Calculated properties

compound, system, method, remark, result
NiCl2(10-14) surface, "reaction Ni* + 2 Cl* + TMEDA(g) → Ni vacancy + NiCl2(TMEDA)(g) (TMEDA = tetramethylethylenediamine) at a top Ni atom (originally bonded to 5 Cl), 1.44 nm² surface cell", rev-vdW-DF2//r²SCAN+rVV10, not checked against measurements, overall reaction energy per atom removed 0.78 eV
zinc-blende-type Al0.75Sc0.25N alloyed with Gd at a cation fraction of 2.08%, "stress-free, Al35Sc12GdN48 SQS supercell, one configuration", HSE06 on r²SCAN+rVV10 geometries, this method missed its lab check; 4f levels left out, calculated band gap (counting any defect levels) 3.9 eV